Computed values

## COH adsorbed on Si-terminated CoSi2(111)
rev-vdW-DF2 results
nearest surface Co distance from adsorbate C: 1.79 Å
nearest surface Si distance from adsorbate C: 1.86 Å
carbon–oxygen bond length in the adsorbate: 1.31 Å
oxygen–hydrogen bond length in the adsorbate: 0.98 Å

## a-Ga₂O₃, O atom (bonded to 3 Ga; 2.70 Å from the defect) at an O vacancy holding one H (charge -1; as H on metal; the missing O was bonded to 3 Ga; nearest metals Ga at 1.1 Å, Ga at 1.6 Å, Ga at 2.5 Å, Ga at 3.1 Å and Ga at 3.4 Å)
HSE06 on r²SCAN geometries results
remark: such values missed their lab check; a learned potential made the glass; metals trap two of the electrons, and in HSE06 such forms are almost never as stable as charge +1
¹⁷O C_Q: 5.95 MHz